Simulation summary

RPBE run on Al substituting for Co at the Σ5 (310)[001] symmetric tilt grain boundary in fluorite CoSi2, number of solute atoms per unit GB area = 1.12 nm⁻² (remark: not checked against measurements; a lower structure may exist) finished: ΔE_seg, most stable site, referenced to the like site in bulk CoSi₂ (negative for binding) = -1.96 eV